Calculated properties

TM predicts that ZrGe (Cmcm, no. 63) has an average DOS within approximately ±0.2 eV of the Fermi level of 0.303 states/eV per atom and a ⟨vF⟩ of 4.534 10⁵ m/s.
DFT-r2SCAN gives MnZnP2O7 (C2) a wavenumber of the lowest-lying optical phonon at the Brillouin zone centre (negative if imaginary) of 93.32 cm⁻¹.
TASK gives Li2ThGeSe2S2 (P2/m, no. 10) an orientationally averaged effective hole mass (harmonic average) of 0.371 m0.
AM05 gives Mg2ScPd3 (P4/mmm, no. 123) a calculated band gap Eg of 0.0 eV.